Computed values

compound; symmetry; system; theory; remark; result
ZnVO3; C2/c, monoclinic; spins ferromagnetic; HSE06; -; net magnetic moment μ 0.20 Bohr magnetons per atom
SrMnWO6; P312, trigonal; -; TM; -; highest spin moment of any atom 2.725 Bohr magnetons
LaIrPd; Imma, orthorhombic; +3% biaxial strain in the (001) plane; HSE06; -; theoretical Eg 0.00 eV
phenacite-type Ge3N4; -; +3% biaxial strain in the (11-20) plane; MACE-MPA-0+D3(BJ) (machine-learned potential); -; average volume per atom 12.8 Å^3/atom
orpiment (As2S3); P21/c; +2% biaxial strain in the (010) plane; r²SCAN+D3(BJ); -; "reciprocal of the direction-averaged inverse hole effective mass 1.200 m_0; elastic strain energy 4.508 meV per atom; average in-plane stress (σxx + σyy)/2 (tensile > 0) 1.559 GPa"
BaSrAg2PSb; Imm2, orthorhombic; -; r2SCAN; -; "density 5.941 g cm⁻³; mean nearest-neighbor separation 2.915 Å; cell parameter a 4.657 Å; unit-cell parameter b 17.65 Å; lattice parameter c 8.072 Å; ⟨dNN⟩ (P site, 3-fold coordination) 2.690 Å"
Cu2Ag7; P-31m; at 3 GPa; r²SCAN+D4; -; theoretical Eg 0.00 eV
La4Ir3Ge; Pmm2, orthorhombic; at 4.5 GPa; PBEsol; -; average volume per atom 22.8 Å^3/atom
SrCaTi4O10; P1; -; AK13; -; theoretical Eg 3.22 eV
Ba2ScRuO6; Fm-3m, cubic; -; PBEsol; not the ground state; "DOS within ~0.2 eV of EF 0.273 states/eV per atom; spin polarization ratio near the Fermi energy 45.24 %"
Fe6IrSi; R-3m, rhombohedral; on the lattice of Fe6IrGa; HSE12; -; net magnetic moment μ 2.40 Bohr magnetons per atom
Pd6Mg2B; Fm-3m, cubic; -; MACE-MPA-0 (machine-learned potential); -; average volume per atom 15.0 Å^3/atom